{"formula": "ScHfNO2", "sg": "I212121", "case": "biaxially strained by +1% in the (001) plane", "xc": "DFT (PBEsol)", "harmonic average of the effective mass of holes over crystal directions [m_e]": 0.953, "strain energy Es [meV per atom]": 2.934, "mean biaxial stress (tension positive) [GPa]": 4.104}
{"formula": "Al2CO", "sg": "R-3m", "xc": "MACE-MPA-0 (machine-learned potential)", "G_VRH [GPa]": 82.84, "VRH Young's modulus [GPa]": 215.8, "elastic tensor component C11 [GPa]": 309.5, "elastic tensor component C12 [GPa]": 162.0, "elastic tensor component C13 [GPa]": 84.05, "elastic tensor component C33 [GPa]": 363.1}